According to PBEsol on r2SCAN+rVV10 geometries, a free-standing (011) film of 4 cation layers cut from polar orthorhombic (Pca21) HfO2 (polar axis c, 1×2 cell, with 1 × (O²⁻ added on the positive face and O²⁻ taken off on the negative face) per 74 Å² cell, faces named by its polarization as cut) (remark: not checked against measurements) has an energy of the parent bulk crystal relative to the bulk monoclinic (P21/c) phase of 60.0 meV per cation.

According to r2SCAN on r2SCAN+rVV10 geometries, an unsupported 8-cation-layer ZrO2 (100) slab cleaved from the cubic Fm-3m phase (uncovered surfaces, symmetry kept fixed) (remark: not checked against measurements) has an energy of the parent bulk crystal relative to the bulk monoclinic (P21/c) phase of 167.6 meV per cation.

According to r2SCAN on r2SCAN+rVV10 geometries, an unsupported (001) nanosheet comprising 2 cationic layers of orthorhombic Pca21-Hf0.5Zr0.5O2 (polar axis: c, cation order: alternating Hf/Zr planes, substitution: 2 F for one O, substitutions per face: 2 per 26 Å² cell, face labels: by as-cut polarization) (remark: not checked against measurements) has an energy of the parent bulk crystal relative to the bulk monoclinic (P21/c) phase of 55.3 meV per cation.